crystal & space group & case & theory & remark & result \\
\hline
oxidative attack of aqueous HO2⁻ on the Si–Ge bond of the Si(GeH3)(OH)F–GeH3 cluster model of SiGe & - & 3 further explicit waters, etchant at 1 mol/L, multistep oxidation & ωB97M-V/SMD//B3LYP-D4 & this method missed its lab check & reactant-complex free energy at 25 °C, referenced to the free reactants -24.2 kJ mol⁻¹; free energy of TS1 with respect to the isolated reactants at 25 °C (Si–O formation with 2 H transfers) 17.6 kJ mol⁻¹; Gibbs energy change from the separated reactants to the first intermediate (adduct) at 25 °C -25.9 kJ mol⁻¹; Gibbs free energy of TS2 (Si–Ge bond cleavage) relative to the separated reactants at 25 °C -18.5 kJ mol⁻¹; Gibbs free energy of the second intermediate (bond cleaved, new group on the central atom) relative to the separated reactants at 25 °C -36.0 kJ mol⁻¹; Gibbs energy of the third transition state relative to the separated reactants (Ge-O forms, O-O breaks and H transfer, 25 °C) 9.9 kJ/mol \\
cubic Y2O3 & #206 & Zn-for-Y substitution (ZnY), on the Y site with 6 O neighbours at a mean 2.28 Å, net spin 0 μB at charge -1 and 1 μB at charge -2 & HISS & it has rearranged away from the named sites; one charge is never the lowest (negative U); one vibration describes it poorly; from an extrapolated curve; such values missed their lab check & electron–phonon coupling strength (Huang–Rhys factor) in charge state -2, from the geometry of charge state -1 66 \\
4H-SiC & - & vacancy–S defect pair (VC–SC), on the hexagonal site of C and the hexagonal site of C, net spin 1 μB at charge +1 and 0 μB at charge 0 & DD-r2SCAN & such values missed their lab check & PL band width W(0 K) for electron capture by the +1 state 0.39 eV; spectral width of the emission at T = 0 K (h⁺ capture, initial q = 0) 0.37 eV \\
Cl-doped GaAs (F-43m, 6.9×10²⁰ cm⁻³, 3.12% of As sites substituted) & - & periodic array of neutral dopants, at the undoped r2SCAN lattice, site symmetry mm2, no spin-orbit coupling & r2SCAN & not checked against measurements & impurity potential seen by electrons 0.42 eV from E_C at a crystal momentum transfer of 0.96 Å⁻¹ (rms matrix element × V_cell) 43 eV Å³ \\
amorphous In-Ga-Zn oxide (In:Ga:Zn = 2:1:2) & - & Ga atom (bonded to 4 O; 3.84 Å from the defect) at two interstitial H from a split H2 (charge 0; as one H on metal and a hydroxyl; the metals nearest to either H are In at 1.9 Å, Zn at 2.4 Å, Zn at 2.4 Å, Zn at 2.5 Å and Zn at 2.5 Å) & HSE06 on r2SCAN geometries & such values missed their lab check; a learned potential made the glass & quadrupole interaction constant C_Q of the ⁷¹Ga nucleus -16.8 MHz \\
SiMe3Cl adsorbed on bare GaSb(110) & - & coverage 0.63 per nm², intact & rev-vdW-DF2//r2SCAN+rVV10 & the same calculation in r2SCAN+rVV10 missed its lab check & electronic adsorption energy ΔE_ads, exothermic negative -0.47 eV \\
hexagonal La2O3 & - & Bi-for-La substitution (BiLa), charge +1, spin 1/2, about C3v symmetry, nucleus: La with 7 O at 2.38 to 2.75 Å, 5.32 Å from the atom with the most spin, mean of 3 alike & DD-PBE0 on HSE06 geometries & this charge is never the stable one & spin density integrated over the atom's Voronoi cell 0.002 electrons \\
MgZnSe2 & P-4m2 & Ru on Mg's site, an ordered alloy, in the growth that favours it most, with chemical potentials relative to the elements of 0 eV for Ru and -2.12 eV for Mg & r2SCAN+rVV10 with HSE06 band edges & not checked against measurements & energy of formation for net charge +2 with the electron chemical potential at the VBM 0.46 eV; energy of formation for net charge +1 with the electron chemical potential at the VBM 1.21 eV; energy of formation for net charge 0 with the electron chemical potential at the VBM 2.42 eV; energy of formation for net charge -1 with the electron chemical potential at the VBM 4.72 eV; midgap formation energy 2.42 eV \\
WOCl4 adsorbed on Si-terminated tetragonal WSi2(112) precovered with 14.5 Si per nm² & - & 1.24 nm² cell & rev-vdW-DF2 & this method missed its lab check on clean surfaces; the surface itself rearranges; the layer rearranges into a lower form than its reference; the search may have missed a lower arrangement of the layer & adsorbate binding energy (negative = attractive) -1.93 eV \\
cubic BAs & - & Bi-for-B substitution (BiB), net spin 1 μB at charge +1 and 0 μB at charge 0 & HSE06 & - & transition level ε(+/0) measured from the VBM 1.08 eV; transition level ε(+/0) measured down from the CBM 0.75 eV \\
cubic C & #227 & H–S defect pair (H_i–S_C), charge 0, spin 1/2, about Cs symmetry, nucleus: C with 4 C at 1.52 to 1.60 Å, 2.77 Å from the atom with the most spin & HSE06 & - & smallest-magnitude principal value of the ¹³C hyperfine tensor 17.0 MHz; intermediate-magnitude principal value of the ¹³C hyperfine tensor 17.6 MHz; ¹³C hyperfine principal value A_zz (largest in magnitude) 21.0 MHz; core-polarization contribution to the ¹³C isotropic hyperfine coupling constant -0.05 MHz \\
hydrogen-terminated Si0.5Ge0.5 (100)-(2×1) with singly capped dimer atoms, modified by adding 2.4 × 10¹⁴ cm⁻² of HCl & - & recoil ejection of H from the surface, kick along the outward normal to the H atom, which has 1 H-Ge bond to the surface and lies 1.84 Å below the highest atom, 1.22 nm² cell at 0 K & HSE06 on r2SCAN geometries & not checked against measurements & ΔE for removal of neutral H to infinity (all atoms frozen) 3.15 eV \\
amorphous phase of In-Ga-Zn-O with 3:1:1 cation stoichiometry & - & In atom (neighbours O at 2.05, 2.12, 2.18 and 2.19 Å; H at 1.72 Å; nearest metal In at 3.02 Å; 1.72 Å from the defect) at an O vacancy with one H 2.4 Å away (charge 0; as H on metal; the missing O was bonded to 3 In and 1 Ga; the metals nearest to the vacant site are Ga at 1.6 Å, In at 2.3 Å, In at 2.5 Å, In at 3.6 Å and Ga at 3.8 Å) & r2SCAN & a learned potential made the glass; it may ionize in a larger cell; this form is never the stable one in HSE06 & local s spin magnetization inside the PAW sphere -0.004 electrons; p component of the local spin magnetization in the PAW sphere 0.002 electrons; n_d↑ − n_d↓ in the atom's PAW sphere 0.008 electrons \\
the reaction RuCl2(CO)3* → RuCl(CO)3* + Cl* on Ru/Si-terminated CsCl-type RuSi(110) precovered with 4.1 I per nm² & - & 0.97 nm² cell & harmonic transition-state theory on optB88-vdW//rev-vdW-DF2 & the same calculation in rev-vdW-DF2 missed its lab check on clean surfaces' barriers; any barrier to entering the layer is left out; may be too fast, as any rise to the separated fragments isn't counted & log10 of the unblocked reaction probability per gas-surface encounter at 300 °C (no blocking by the layer) 0.0 \\
BN & F-43m & vacancy of N, net spin 1 μB at charge 0 and 0 μB at charge -1 & r2SCAN & a lower electronic state was found; such barriers missed their lab check, and real ones can be far lower & E_b,n (classical, CC diagram, q = 0 before capture) 0.07 eV; Marcus barrier for conduction-band electron capture by the 0 charge state 0.08 eV; Marcus activation energy for hole capture by the defect in charge state -1 1.15 eV \\
V on Ta's site in amorphous Ta40W35Si25 & - & mean over sites & PBEsol on r2SCAN geometries & not checked against measurements; a learned potential made the glass; only 2 sites gave a value & substitution energy relative to bulk V and bulk Ta 0.03 eV \\
a-InGaO (In:Ga = 1:5) & - & O atom (bonded to 3 Ga; 3.87 Å from the defect) at interstitial H (charge -1; as H on metal; nearest metals Ga at 1.5 Å, Ga at 2.7 Å, Ga at 2.8 Å, Ga at 2.9 Å and Ga at 3.1 Å) & HSE06 on r2SCAN geometries & such values missed their lab check; a learned potential made the glass; usually not the lowest form at this charge & ¹⁷O quadrupole coupling C_Q (eQV_zz/h) 5.56 MHz \\
diffusion of the pair of substitutional Cl and a vacancy on Si sites along the coincidence interface of tetragonal MoSi2(110) with Ta-terminated WC-type TaN(0001) & - & matched at 4:9 surface cells, rotated by 0.1°, TaN strained by 2.8% and 2.5% & RPBE & the same calculation in r2SCAN missed its lab check; an idealized interface; may depend on the cell's width & migration barrier along [-111] 2.67 eV; in-plane diffusion barrier normal to [-111] 2.67 eV; lowest-direction migration energy relative to bulk 1.30 eV; migration barrier in the easiest direction minus the bulk's, plus the segregation energy -0.67 eV \\
InGaZnO4 & - & O primary knock-on atom (PKA), layered, Ga/Zn-ordered structure, axes b < a < c, bonded to 2 Ga and 2 Zn, 182-atom cell at 0 K, kicked about 3° off [-100], 58° from pointing at a bonded neighbour, on a line that passes 0.5 Å from the Ga atom 3.9 Å ahead, one trajectory after a recoil of 24.8 eV & RPBE on r2SCAN geometries & not checked against measurements & total formation energy of the relaxed residual defects 5.27 eV \\
the reaction cyclo[CH(SiI2)CHCHCHCH]* → cyclo[CH(SiI)CHCHCHCH]* + I* on Si-terminated ZrSi2(021) (axes c < a < b) & - & - & optB88-vdW//rev-vdW-DF2 & not checked against measurements & reaction energy for separately adsorbed reactants and products -0.94 eV \\
one H atom on free-standing monolayer 1H-MoS2 with O in place of one S of the upper face & - & at the transition state for passing through & r2SCAN+rVV10 & - & signed height above the sheet's mid-plane 1.20 Å; QTAIM charge of H -0.03 e; magnetic moment of H inside the projector-augmented-wave sphere 0.00 μ_B; d_min(guest H–sheet S) 1.44 Å; d_min(guest H–sheet Mo) 2.01 Å; maximum displacement of the membrane atoms 0.21 Å \\
antiferrodistortive SrTiO3 & - & Mo-for-Ti substitution (MoTi), charge +1, spin 1/2, about C1 symmetry, nucleus: O with 1 Mo at 1.96 Å, 1 Ti at 1.99 Å and 2 Sr at 2.70 to 2.72 Å, 1.96 Å from the atom with the most spin & r2SCAN on HSE06 geometries & some of the distortion may be the host's own; in a test radical the isotropic part was over 25% off the all-electron value & isotropic part of the ¹⁷O hyperfine tensor -4.15 MHz; ¹⁷O anisotropic HFCC A_aniso (A∥ = A_iso + 2A_aniso) -7.05 MHz \\
reaction N2H4* → 2 NH2* on Ru(0001) precovered with 1.9 (MeCp) per nm² & - & 1.59 nm² cell & harmonic transition-state theory on optB88-vdW//rev-vdW-DF2 & the same calculation in rev-vdW-DF2 missed its lab check on clean surfaces' barriers; any barrier to entering the layer is left out & log10 of the unblocked reaction probability per gas-surface encounter at 300 °C (no blocking by the layer) 0.0 \\
gas-phase ligand-exchange reaction SiBr4 + Al(C2H5)3 → SiBr3CH2CH3 + Al(C2H5)2Br & - & - & ωB97M-V//ωB97X-D3(BJ) & not checked against measurements & reaction enthalpy ΔH_r (298 K) -125.1 kJ mol⁻¹; reaction free energy ΔG at 100 °C and 1 bar -131.0 kJ mol⁻¹; reaction free energy ΔG at 200 °C and 1 bar -132.8 kJ mol⁻¹; reaction free energy ΔG at 300 °C and 1 bar -134.6 kJ mol⁻¹; reaction free energy ΔG at 400 °C and 1 bar -136.5 kJ mol⁻¹ \\